First-principles data

Sn2BiScPb2O9 (Cmmm) was studied in DFT (r2SCAN) (remark: doubtful), where its hole effective mass mh* harmonically averaged over directions equals 1.470 mₑ.
AuNi3 (I4/mmm) (fixed Ni3Cu cell) was studied in HSE12s (remark: doubtful: the run may have ended in a false, metastable or unconverged electronic or spin state), where its magnetic moment per atom equals 0.71 Bohr magnetons per atom. When unstrained Ni0.75Au0.25 (alloy, Fm-3m) is measured, the saturation moment per atom is 0.32 μB (quenched solid solution, from saturation magnetisation extrapolated to 0 K).
Within MACE-MPA-0 (machine-learned potential), TaBa3S6 (C2/m) is found to have a lowest optical phonon frequency at Γ (imaginary shown as negative) of -34.67 cm⁻¹.
CuLa3O6 (P2/m) was studied in evGW0@r²SCAN, where its calculated VBM–CBM gap equals 2.70 eV.
Pd2La2O7 (Fd-3m) was studied in DFT (r2SCAN), where its hole effective mass mh* harmonically averaged over directions equals 1.754 mₑ.
ordered Mg0.25Hg0.75S (P-43m) was studied in BLYP, where its bulk modulus B0 equals 43 GPa.
Within PBEsol+SOC, PdCeAs2 (P4/nmm) is found to have a calculated VBM–CBM gap of 0.00 eV.
TiWCo9Cu (R3m) was studied in EAM (force field) (remark: without LO-TO splitting), where its highest-frequency Γ mode without LO–TO splitting equals 344 cm⁻¹.
Pb4CdSe5 (I4/mmm) was studied in DFT (r2SCAN), where its hole effective mass mh* harmonically averaged over directions equals 0.244 mₑ and its median optical transition energy E_med equals 2.977 eV.
I2Br (C2) (+1% strain applied along the [100] axis) was studied in r²SCAN+D3(BJ), where its me* equals 0.76 mₑ.
Within r²SCAN+rVV10, FeMnSe2 (P-4m2) is found to have a magnetic moment per atom of 1.02 Bohr magnetons per atom.
Within AM05, Al2TiTa2W3 (Pm) is found to have a density of states N(E) averaged over approximately EF ± 0.2 eV of 1.048 states/eV per atom.
Co6TiTa (I4mm) was studied in DFT (PBEsol), where its density of states N(E) averaged over approximately EF ± 0.2 eV equals 1.306 states/eV per atom, its spin polarisation near the Fermi level equals -19.36 % and its largest single-site spin moment (m_max) equals 0.914 μ_B.
ordered AuAl0.5Ga0.5S2 (I222) was studied in r²SCAN0, where its calculated lowest direct bandgap equals 2.847 eV.
Within DFT (r2SCAN), Fe5Mn2Ti (I4/mmm) (-3% (001) biaxial strain) (remark: doubtful) is found to have a magnetic moment per atom of 2.30 Bohr magnetons per atom.
Within PET-MAD-S 1.6 (machine-learned potential), CdInAsS (R3m) is found to have an elastic constant C44 of 17.45 GPa, a VRH Poisson's ratio of 0.341, a polycrystalline longitudinal sound velocity of 4.024 km/s, a polycrystalline transverse sound velocity of 1.979 km/s and a Debye temperature from elastic constants of 220.5 K.
niobium(II) oxide (I-4m2) was studied in DFT (PBEsol), where its formation energy from the elements equals -1.58 eV/atom. As measured, NbO (cubic, Pm-3m) has a formation enthalpy of -415 kJ/mol (298 K).
Ir3Co3Sc2B4 (P6/mmm) (applied [1-100]–[0001] shear of +1.12%) was studied in DFT (r2SCAN), where its density of states N(E) averaged over approximately EF ± 0.4 eV equals 0.402 states/eV per atom, its spin polarisation near the Fermi level equals 19.72 %, its largest single-site spin moment (m_max) equals 0.729 μ_B, its energy difference ΔE with respect to the unstrained lattice equals 0.633 meV/atom and its τ equals 1.543 GPa.
Sn2As2Se5 (P-3m1) was studied in MACE-MPA-0+D3(BJ) (machine-learned potential), where its elastic constant C44 equals 26.19 GPa and its VRH Poisson's ratio equals 0.291.
Within SG4, C6H7NS3 (P21/m) is found to have a me* of 2.21 mₑ.
Within DFT (PBEsol), Re2GaC (P63/mmc) is found to have a volume per atom of 12.3 Å³/atom.
Within hybrid DFT (HSE06), Ni7W (I4/mmm) is found to have a density of states N(E) averaged over approximately EF ± 0.2 eV of 0.501 states/eV per atom.
Within QSGW, Mg2SnGeP4 (I-4) is found to have a calculated lowest direct bandgap of 2.458 eV.
Within PET-OMAD-S (machine-learned potential), In5BAs6 (Pm) is found to have a bulk modulus B0 of 59 GPa.